When Zn on Ni's site in amorphous Ni55W45 (mean over sites) is calculated with PBEsol on r2SCAN geometries (remark: the same calculation in r2SCAN missed its lab check; a learned potential made the glass; some hops end in hardly any well; only 1 site gave a value; sites were chosen for an easy hop of the host's atom), the excess activation energy of vacancy-mediated hopping over Ni's own (hop barrier difference less vacancy binding) is 0.15 eV.
When Bi substituting for Ni in amorphous Ni50Ta50 (averaged over sites) is calculated with r2SCAN (remark: this method missed its lab check; a learned potential made the glass; some hops end in hardly any well; only 1 site gave a value; sites were chosen for an easy hop of the host's atom), the excess activation energy of vacancy-mediated hopping over Ni's own (hop barrier difference less vacancy binding) is -0.11 eV.